DFT results

electron-induced dipolar dissociation of gaseous CH2I into H⁻ and CHI⁺ by PBE0-D3(BJ)//ωB97X-D3(BJ) (remark: not checked against measurements) → minimum energy thermochemically required for the reaction at 0 K 12.44 eV
the gas-phase ion-pair formation e⁻ + CuCp(py) → CuCp⁻ + pyridine⁺ + e⁻, py: pyridine by ωB97M-V//ωB97X-D3(BJ) (remark: not checked against measurements; a structure keeps a stray imaginary mode) → minimum energy thermochemically required for the reaction at 0 K 9.92 eV
F⁻ production by DEA to gas-phase MoF2(NH2) with MoF(NH2) as the neutral fragment by r2SCAN-D4//ωB97X-D3(BJ) (remark: not checked against measurements) → minimum energy thermochemically required for the reaction at 0 K 2.25 eV
the gas-phase dissociative ionization e⁻ + Nb(SH)4 → Nb(SH)3⁺ + SH + 2 e⁻ by CCSD(T)//ωB97X-D3(BJ) (remark: not checked against measurements) → minimum energy thermochemically required for the reaction at 0 K 10.85 eV
F⁻ production by DEA to gas-phase GeF3Cl with GeF2Cl as the neutral fragment by ωB97M-V//ωB97X-D3(BJ) (remark: not checked against measurements) → minimum energy thermochemically required for the reaction at 0 K 1.83 eV
Br⁻ production by DEA to gas-phase SiH2Br with SiH2 as the neutral fragment by PBE0-D3(BJ)//ωB97X-D3(BJ) (remark: not checked against measurements) → minimum energy thermochemically required for the reaction at 0 K -0.03 eV
gas-phase dissociative electron attachment e⁻ + CF3C≡CF → CF3CC + F⁻, parent molecule: tetrafluoropropyne by PBE0-D3(BJ)//ωB97X-D3(BJ) (remark: not checked against measurements) → minimum energy thermochemically required for the reaction at 0 K 2.51 eV
gas-phase ion-pair formation e⁻ + SiF2(OEt) → SiF2⁻ + OEt⁺ (rearranged) + e⁻ by r2SCAN-D4//ωB97X-D3(BJ) (remark: not checked against measurements) → minimum energy thermochemically required for the reaction at 0 K 8.91 eV